{"compound": "FeVP2O8F2", "space_group": "No. 2", "system": "neutral F vacancy defect, 28-atom host supercell", "method": "SCAN+rVV10", "calculated largest gap near EF [eV]": 0.835, "calculated electronic gap between occupied and empty levels [eV]": 0.456}
{"compound": "magnesium cadmium zinc selenide MgCd2Zn3Se6", "space_group": "No. 8", "method": "DD-r²SCANH", "calculated largest gap near EF [eV]": 2.690, "calculated electronic gap between occupied and empty levels [eV]": 2.690}
{"compound": "francium thallium aluminum fluoride Fr2TlAlF6", "space_group": "No. 225", "system": "Al-site Ge, 1-in-4 replacement", "method": "r2SCAN meta-GGA", "calculated largest gap near EF [eV]": 3.811, "calculated electronic gap between occupied and empty levels [eV]": 0.000}
{"compound": "cubic CdS", "space_group": "No. 216", "system": "Cd-site Lu, 1-in-16 replacement", "measured": "undoped CdS (sphalerite, F-43m): band gap = 2.42 eV (298 K)", "method": "DFT (PBEsol)", "calculated largest gap near EF [eV]": 1.135, "calculated electronic gap between occupied and empty levels [eV]": 0.000}
{"compound": "Ga2AlAs3", "space_group": "R3", "method": "r2SCAN meta-GGA", "calculated largest gap near EF [eV]": 1.153, "calculated electronic gap between occupied and empty levels [eV]": 1.153}
{"compound": "cubic Y2O3", "system": "O-site As, 1-in-24 replacement", "measured": "undoped Y2O3 (Ia-3): band gap = 5.6 eV (approximate)", "method": "RS-DDH", "calculated largest gap near EF [eV]": 2.599, "calculated electronic gap between occupied and empty levels [eV]": 2.599, "total magnetization of the cell [μ_B]": 1, "largest atomic spin magnetic moment [μ_B]": 0.304}
{"compound": "Mg3Zn3S4Se2", "space_group": "No. 156", "method": "HSE06 hybrid DFT", "calculated largest gap near EF [eV]": 3.111, "calculated electronic gap between occupied and empty levels [eV]": 3.111}
{"compound": "trigonal LiNbO3", "system": "Li-site Cu, doped with 7.14% copper", "measured": "undoped LiNbO3 (R3c): optical gap = 3.8 eV (single crystal, onset of fundamental absorption, approximate)", "method": "DFT (PBEsol)", "calculated largest gap near EF [eV]": 1.534, "calculated electronic gap between occupied and empty levels [eV]": 1.534}
{"compound": "palmierite-type Ba3Nb2O8", "space_group": "R-3m", "method": "DD-r²SCANH+SOC", "calculated largest gap near EF [eV]": 7.526, "calculated electronic gap between occupied and empty levels [eV]": 7.526}
{"compound": "MgS2O7", "space_group": "P-1", "system": "Te substituting for S (4-fold site), 1 in 8", "method": "HSE06 hybrid DFT", "calculated largest gap near EF [eV]": 5.187, "calculated electronic gap between occupied and empty levels [eV]": 5.187}
{"compound": "scandium indium nitride ScInN2", "space_group": "No. 26", "system": "Sc-site Ti, 1-in-8 replacement", "method": "HSE06 hybrid DFT", "calculated largest gap near EF [eV]": 2.655, "calculated electronic gap between occupied and empty levels [eV]": 0.000}
{"compound": "yttrium scandium aluminum nitride Y3Sc2Al2N7", "space_group": "No. 166", "method": "RS-DDH+SOC", "calculated largest gap near EF [eV]": 0.940, "calculated electronic gap between occupied and empty levels [eV]": 0.940}